r2SCAN meta-GGA run on Tb₃ReB₇ (Cmcm, #63) finished: g(EF) = 0.32 per eV per atom
r2SCAN meta-GGA run on HfNbB2 (Amm2) finished: g(EF) = 0.33 per eV per atom
r2SCAN meta-GGA run on Hf₄Cu₂Zn₅ (P2/m, #10) finished: g(EF) = 0.64 per eV per atom
r2SCAN meta-GGA run on Ca₂PtCu₃Al₄ (P4̄m2, #115) finished: g(EF) = 0.44 per eV per atom
r2SCAN meta-GGA run on Sr₄Sn₅Si₂ (P2/m, #10) finished: g(EF) = 0.43 per eV per atom
r2SCAN meta-GGA run on Yb5Pb3 (P63/mcm) finished: g(EF) = 2.32 per eV per atom
r2SCAN meta-GGA run on Zr3Zn4Sn2 (C2/m) finished: g(EF) = 0.19 per eV per atom
r2SCAN meta-GGA run on MnFeNi4 (C2/m) finished: g(EF) = 0.59 per eV per atom
r2SCAN meta-GGA run on Ti3AuC2 (P63/mmc) finished: g(EF) = 0.56 per eV per atom
r2SCAN meta-GGA run on Hf₂Ni₃Zn₂ (R3̄m, #166) finished: g(EF) = 0.43 per eV per atom
r2SCAN+rVV10 run on Ge₃SbTe₆ (P2₁/m, #11) finished: g(EF) = 0.24 per eV per atom
r2SCAN meta-GGA run on Pb₂OsO₆ (P2₁/c, #14) finished: g(EF) = 0.008 per eV per atom